First-principles data

Q: What does MACE-MPA-0 (machine-learned potential) give for tetragonal CaCuGa$_{6}$ in No. 123?
A: The lowest optical phonon frequency at Γ (imaginary shown as negative) is 35.40 cm-1.

Q: What does MACE-MPA-0 (machine-learned potential) give for trigonal La$_{3}$In$_{2}$Si in No. 164?
A: The lowest optical phonon frequency at Γ (imaginary shown as negative) is 57.64 cm-1.

Q: What does HSE06 give for tetragonal LaAgZnGa$_{2}$ in No. 119?
A: The lowest optical phonon frequency at Γ (imaginary shown as negative) is 61.14 cm-1.

Q: What does PBEsol give for cubic PdPtIn$_{2}$ in No. 225 (fixed PdNiIn$_{2}$ cell)?
A: The lowest optical phonon frequency at Γ (imaginary shown as negative) is 108.8 cm-1.

Q: What does HSE06 give for triclinic LuMoO$_{4}$Br in No. 2 ([001] axis strained uniaxially by -1.6%)?
A: The lowest optical phonon frequency at Γ (imaginary shown as negative) is 46.94 cm-1.

Task: estimate the r2SCAN result for tetragonal Cd$_{2}$HfZn$_{3}$ in No. 123 (fixed Mg$_{2}$HfZn$_{3}$ cell).
Answer: lowest optical phonon frequency at Γ (imaginary shown as negative) 65.13 cm-1

Q: What does PBEsol give for cubic molybdenum dinitride (MoN$_{2}$) in No. 227?
A: The lowest optical phonon frequency at Γ (imaginary shown as negative) is 69.06 cm-1.

Task: estimate the PBEsol result for orthorhombic Ta$_{3}$NbC$_{2}$N$_{2}$ in No. 25.
Answer: lowest optical phonon frequency at Γ (imaginary shown as negative) 98.25 cm-1, λ$_{ep}$ 0.690 and mean free path of electrons at 300 K 3.001 nm

Task: estimate the r2SCAN result for tetragonal AgIn$_{3}$As$_{2}$Te$_{2}$ in No. 115.
Answer: lowest optical phonon frequency at Γ (imaginary shown as negative) 27.29 cm-1

Q: What does HSE06 give for cubic LiNi$_{2}$Sb in No. 225?
A: The lowest optical phonon frequency at Γ (imaginary shown as negative) is 138.1 cm-1.

Task: estimate the PBEsol result for Ti4Co3Cu in Pmmm (+4.5% shear strain between [100] and [010]).
Answer: lowest optical phonon frequency at Γ (imaginary shown as negative) -45.68 cm-1

Q: What does PET-OMat-S (machine-learned potential) give for orthorhombic BaLi$_{3}$ in No. 47?
A: The lowest optical phonon frequency at Γ (imaginary shown as negative) is 96.96 cm-1.

Q: What does SevenNet-l3i5 (machine-learned potential) give for cubic MgLaCu$_{2}$ in No. 225?
A: The lowest optical phonon frequency at Γ (imaginary shown as negative) is 48.23 cm-1.

Task: estimate the PBEsol result for rhombohedral Ga$_{2}$PSb in No. 160 (+2.4% equibiaxial strain in (0001)).
Answer: lowest optical phonon frequency at Γ (imaginary shown as negative) 38.72 cm-1

Q: What does PET-OMAD-S (machine-learned potential) give for cubic tungsten trioxide (WO$_{3}$) in No. 204?
A: The lowest optical phonon frequency at Γ (imaginary shown as negative) is -181.7 cm-1.

Q: What does PBEsol give for orthorhombic Sr$_{2}$YScNi$_{4}$Zn$_{2}$ in No. 21?
A: The lowest optical phonon frequency at Γ (imaginary shown as negative) is 64.44 cm-1.